Calculated properties

α-quartz GeO2 (P3121), complex formed by an Y-on-Ge substitution and a P-on-Ge substitution, charge +1, spin 1/2, about C1 symmetry, nucleus: P with 4 O at 1.49 to 1.56 Å, part of the defect, 3.65 Å from the atom with the most spin by HSE06 (remark: a lower, rearranged state exists; the isotropic part lacks core polarization) → isotropic hfcc a(³¹P) -0.54 MHz, ³¹P anisotropic hyperfine coupling constant b (A∥ = a + 2b) 0.60 MHz
H/GaAs(110) with 3.0 H atoms nm⁻² adsorbed on the originally clean surface, removal of one surface atom as GaH3(g), cell area 1.35 nm² by rev-vdW-DF2//r2SCAN+rVV10 (remark: not checked against measurements; an upper bound) → lowest-energy removal cost among the sites examined, any ligands taken off the surface 3.36 eV
2H-AlN, complex formed by a S-on-N substitution and a Be-on-Al substitution, charge +1, spin 1/2, about Cs symmetry, nucleus: Al with 4 N at 1.89 to 1.90 Å, 2.85 Å from the atom with the most spin by HSE06 → aluminum-27 nuclear quadrupole coupling eQV_zz/h 1.30 MHz, η 0.11, atomic spin population (Voronoi partitioning) -0.003 electrons, s-projected spin magnetization within the atom's PAW sphere 0.001 electrons, p contribution to the site's PAW-sphere spin magnetisation -0.002 electrons, d-projected spin magnetization within the atom's PAW sphere -0.001 electrons
interstitial O near the interface of amorphous Al2O3 on amorphous In3GaZn2O8, 5.0 Å into the amorphous Al2O3 from interface 2, bonded to 2 Al + 1 O at charge 0, bonded to 3 Al at charge -2, Fermi level at the VBM of amorphous In3GaZn2O8, against O2 molecules by HISS (remark: one site in one model; its depth differs with its charge; not checked against measurements) → defect formation energy in charge state -1 3.80 eV, defect formation energy in charge state -2 5.06 eV
amorphous In-Ga-Zn-O (In:Ga:Zn = 2:3:1), Ga atom (neighbours O at 1.80, 1.87, 1.87 and 1.91 Å; nearest metal Ga at 3.13 Å), no defects, quench #4 by r²SCAN (remark: not checked against measurements; a learned potential made the glass) → initial-state ΔBE(Ga 1s) vs. the Ga mean in the defect-free film 0.37 eV
Ga vacancy (V_Ga) near the heterojunction of pseudomorphic Al0.5Ga0.5N with GaN(0001), GaN (0001) Ga-face against Al0.5Ga0.5N, interface 1, 6.2 Å into GaN, site bonded to 4 N by HSE06 (remark: one site in one model; the defect moves or rebonds away from this site; this method missed its lab check) → spacing of the (q/q−1) and (q+1/q) charge transition levels, U_eff = ε(q/q−1) − ε(q+1/q), at q = +3 0.74 eV
dissociation of Ru(CO)4* into Ru(CO)3* and CO* on the Al-terminated RuAl(100) slab precovered by CH3CH(CH2)CH3 at 1.9 per nm², A = 1.07 nm² by harmonic transition-state theory on rev-vdW-DF2 (remark: this method missed its lab check on clean surfaces' barriers; an adsorbed state may be short-lived; it may split as it lands; may be too fast, as any rise to the separated fragments isn't counted) → log₁₀ of the forward rate constant k_f (s⁻¹) at 200 °C 12.9, log₁₀ of the forward rate constant k_f (s⁻¹) at 300 °C 12.8, log₁₀ of the forward rate constant k_f (s⁻¹) at 400 °C 12.8
Hf1 O4 Zr1 (Pc), complex formed by an Y-on-Zr substitution and an Al-on-Hf substitution, polar orthorhombic phase, Hf and Zr in alternate (001) planes, charge -1, spin 1/2, about C1 symmetry, nucleus: Hf with 7 O at 2.02 to 2.37 Å, 2.37 Å from the atom with the most spin by HSE06 (remark: this charge is never the stable one; the isotropic part lacks core polarization) → A_iso(¹⁷⁷Hf) -12.2 MHz, ¹⁷⁷Hf anisotropic hyperfine parameter b (A∥ = a + 2b) -0.36 MHz
cubic BAs, Ge-on-B substitution, overall spin moment 0 μB when the defect charge is +1, 1 μB when it is 0 by HISS + one-dimensional multiphonon theory with HSE06 coupling (remark: other routes probably dominate; such values missed their lab check badly, and real capture can be far faster) → direct multiphonon electron capture cross-section at room temperature, charge state +1 1.3e-14 cm²
HCOOH adsorbed on hydroxylated bixbyite In2O3(111), with 3.4 bridging OH per nm², coverage 0.56 per nm², reacted: split into CHO2 (on In) and H (on O), 1 O-H bond opened by r2SCAN+rVV10 (remark: not checked against measurements; other products may be lower) → adsorption energy with surface reaction, referenced to the gas-phase molecule (exothermic negative) -1.75 eV
hydroxyl-covered (0001) face of hexagonal La2O3 with an areal density of 10.0 OH nm⁻², reaction O-Ti(NMe2)3* + H2O → O-Ti(NMe2)2(OH)* + HNMe2 (co-reactant's ligand exchange; following O-H* + Ti(NMe2)4 → O-Ti(NMe2)3* + HNMe2; the grafted Ti is bonded to one O and one OH of the surface), surface supercell of 1.20 nm² by HSE06-D3(BJ)//r2SCAN+rVV10 (remark: r2SCAN+rVV10 missed its lab check on barriers; the barrier may be largely the molecule's release from another site) → activation energy from the adsorbed state 0.15 eV, E_TS − E(separated reactants) -0.48 eV, reverse activation barrier, largest minimum-to-saddle rise 0.15 eV, maximum uphill energy along the full pathway through desorption, from any state to any later one 0.20 eV
a-InGaO (In:Ga = 3:1), O atom (bonded to 3 In; 3.45 Å from the defect) at an O vacancy holding one H (charge -1; as H on metal; the missing O was bonded to 3 In and 1 Ga; nearest metals In at 1.9 Å, In at 2.0 Å, Ga at 2.1 Å, In at 2.7 Å and Ga at 3.7 Å) by LAK on r2SCAN geometries (remark: such values missed their lab check; a learned potential made the glass; it may ionize in a larger cell; metals trap two of the electrons, and in HSE06 such forms are almost never as stable as charge +1; the sign means little, as η is near 1) → C_Q (e²qQ/h) of ¹⁷O -2.49 MHz